Calculated properties

* Nb₅Te₂ (I4/mmm): DFT-r2SCAN width of the hyperbolic range of photon energy 0.00 eV, chroma C* 3, lightness L* 78, redness a* 0.00, yellowness b* 3, least plasma energy over polarisations 1.72 eV
* AsAu₂CuSe₄ (I4̄): DFT-r2SCAN width of the hyperbolic range of photon energy 0.00 eV, chroma C* 10, lightness L* 69, redness a* -8, yellowness b* 6, least plasma energy over polarisations 1.77 eV
* Sc2CrC3 (Pbam): DFT-r2SCAN width of the hyperbolic range of photon energy 0.00 eV, chroma C* 6, lightness L* 69.2, redness a* 1, yellowness b* 6, least plasma energy over polarisations 1.78 eV
* Bi₃In₂Rb₃ (Cmcm): r²SCAN+rVV10 width of the hyperbolic range of photon energy 0.00 eV, chroma C* 3, lightness L* 70, redness a* 2, yellowness b* -2, share of sunlight that a flat surface absorbs 62 %